Simulation summary

According to ωB97M-V without VV10//ωB97X-D3(BJ), gaseous SiCl(OMe)3 (name: chlorotrimethoxysilane) has a permanent electric dipole moment of 0.02 D.
At the rev-vdW-DF2//r²SCAN+rVV10 level, the reaction CH3* + H* → CH2* + H2(g) (elimination from an adsorbed fragment; the group's H leaves with the other site's H) at two neighbouring top atoms (C-CH3 and C-H) on otherwise H-terminated 4H-SiC(0001̄) (0.98 nm² surface cell) (remark: not checked against measurements) shows an energy barrier of 3.98 eV and a reverse barrier height measured from the adsorbed product state of 0.08 eV.
At the RPBE//rev-vdW-DF2 level, the surface reaction CH₃CHCH₂_ads → CH₃CHCH_ads + H_ads on single-crystal Rh(211) (remark: not checked against measurements) shows a reaction energy for separately adsorbed reactants and products of -0.06 eV.
At the ωB97M-V//ωB97X-D3(BJ) level, the gas-phase dissociation InMe2(Me-amd)⁻ (rearranged) → InMe(Me-amd)⁻ + CH3 (Me-amd: N,N'-dimethylacetamidinato) (remark: not checked against measurements; the ion is at best metastable) shows an E_diss at 0 K of 1.24 eV.
According to LAK on r²SCAN geometries, a Zn atom (bonded to 4 O at 1.91 to 2.07 Å) in amorphous In-Ga-Zn oxide (In:Ga:Zn = 1:1:2) (defect-free, quenched sample 2) (remark: such values missed their lab check; a learned potential made the glass) has a ⁶⁷Zn quadrupolar coupling constant C_Q of 21.6 MHz.
At the HSE06 on r²SCAN geometries level, a Ga atom (bonded to 4 O; 3.62 Å from the defect) at interstitial H (charge -1; as H on metal; nearest metals Zn at 1.6 Å, Zn at 1.7 Å, In at 3.2 Å, In at 3.4 Å and Zn at 3.4 Å) in amorphous InGaZnO₄ with a low mass density of 5.53 g cm⁻³ (remark: such values missed their lab check; a learned potential made the glass; usually not the lowest form at this charge) shows a nuclear quadrupole coupling constant C_Q of ⁷¹Ga of 21.3 MHz.
At the HSE06 hybrid DFT level, interstitial chlorine in amorphous indium zinc oxide (In:Zn = 1:2) (at a site where it rests at charge -1 as a chloride ion, with Cl bonded to Zn at 2.26 Å, Zn at 2.63 Å, Zn at 2.83 Å, In at 2.87 Å, Fermi level at the conduction band minimum, against ½Cl2) (remark: a learned potential made the glass; not checked against measurements; one site in one model) shows a ΔEf (charge -1) of -0.39 eV.
According to transition-state theory on r²SCAN+rVV10, MoOF4 adsorbed on bare Cu(111) (0.88 nm² cell, gas at 10 Pa) has a log10(θ) at adsorption-desorption equilibrium for the intact molecule, 250 °C, reactions ignored of -0.6.
According to HSE06 on r²SCAN geometries, an O atom (bonded to 2 In, 1 Ga and 1 Zn at 1.87 to 2.19 Å) in amorphous In-Ga-Zn-O (In:Ga:Zn = 4:2:3) (pristine, quenched model 5) (remark: such values missed their lab check; a learned potential made the glass) has a ¹⁷O quadrupolar coupling constant C_Q of -3.20 MHz.
At the B3LYP-D4/C-PCM with 12 explicit outer waters level, [Sn(C₆H₆O₇)(OH)₂(H₂O)₂] in aqueous solution (octahedral, singlet, ligand bound by 1 alcohol O and 1 carboxyl O, protonated at carboxyl O ×2; ligand, in any protonation state: citrate) shows a mean bond length from Sn to the ligand's alcohol O of 2.063 Å, an average Sn–O bond distance for coordinated carboxy groups of 2.118 Å, an average tin–hydroxide bond distance of 2.024 Å, an average Sn–OH₂ bond length of 2.149 Å, a count of donated hydrogen bonds to outer-sphere water of 6 and a number of H-bonds accepted from outer-shell waters of 5.
According to r²SCAN+rVV10, a cluster of 4 Au atoms on TiN(111) where the next N layer is replaced in full by NH (not reacted with the substrate) (remark: this method missed its lab check; a larger cell may hold a lower, longer shape; an idealized termination) has an energy of the heaped or upright form less the flat-lying form of -0.11 eV.
At the r²SCAN molecular dynamics level, the Hf primary knock-on atom (PKA) in HfO₂ (monoclinic baddeleyite structure, axes a < b < c, β = 99°, bonded to 7 O, 192-atom cell at 0 K, kicked about 3° off [100], 33° from pointing at a bonded neighbour, on a line that passes 1.1 Å from the O atom 1.7 Å ahead) (remark: this method missed its lab check in oxides; may be off, as a trajectory didn't conserve energy well; the damage lies in a narrow window, as a stronger kick left none) shows a threshold displacement energy for any permanent damage of 13.7 eV.